With GGA-PBEsol, we obtain for Ga2Al3PSb4 (C2) (remark: doubtful: it relaxed to a cell whose proportions differ from the given one's by over 8%) a mean electron mass of 0.16 m_e.
Calculations on PdSe6I2 (P-1) with r²SCAN+D3(BJ)-ATM yield a mean electron mass of 0.62 m_e.
With GGA-PBEsol, we obtain for Cs2BrClF12 (R-3) (remark: doubtful) a mean electron mass of 5.33 m_e.
Calculations on InGaSe3 (C2/m) with PBEsol+D3(BJ) yield a mean electron mass of 0.11 m_e.
Calculations on Zr3S5Te (P31m) with rVV10 yield a mean electron mass of 0.64 m_e.
With r²SCAN+rVV10, we obtain for a nanosheet of SnGeO3 (P21/c) (layer count 1) a mean electron mass of 0.67 m_e.
With rVV10, we obtain for SnPtO4 (C2/m) (remark: doubtful) a mean electron mass of 2.34 m_e.
With GGA-PBEsol, we obtain for CaZrSiGeO7 (P1) a mean electron mass of 0.56 m_e.